DFT results

compound; space group; functional; K0 [GPa]
Ti2Cu2O; P-3m1; r2SCAN meta-GGA; 153
Pd2Ti4N3; P-3m1; r2SCAN meta-GGA; 217
CaY2HfCON2; P4/nmm; r2SCAN meta-GGA; 167
RuAu2Al2; I4/mmm; r2SCAN meta-GGA; 175
FeBeSi; I4mm; r2SCAN meta-GGA; 217
Be4Sb2Te3; I41/amd; r2SCAN+rVV10; 59
Ca2FeNbO6; P21/c; r2SCAN+U; 175
Mn3Rh4PdAgIn3; I-4m2; r2SCAN meta-GGA; 145
Ta2Mo2O11; R-3m; r2SCAN+rVV10; 55
HfSnO3; R-3; r2SCAN+rVV10; 41
BaZrN2; Pna21; r2SCAN meta-GGA; 85
Cu2GaAlTe4; Pmn21; r2SCAN+rVV10; 58
Ca2BiNbO6; R3; r2SCAN meta-GGA; 119
RbNa2Al4Ti6N13; P-3m1; r2SCAN meta-GGA; 171
Cs3TlNi2Te3S; P21; r2SCAN meta-GGA; 18
HoOI; P4/nmm; r2SCAN meta-GGA; 28